First-principles data

Within GGA-PBEsol, B at the Si position (B_Si) (next to 1 Ge and 3 Si) in GeSi3 (P2/m) (substitution level 1/24) is found to have an energy of substitution of 0.7 eV.
Zr at the Nb position (Zr_Nb) in C11b niobium disilicide (substitution level 1/9) was studied in GGA-PBE (remark: doubtful: it includes the strain energy of another functional's geometry), where its energy of substitution equals 0.4 eV.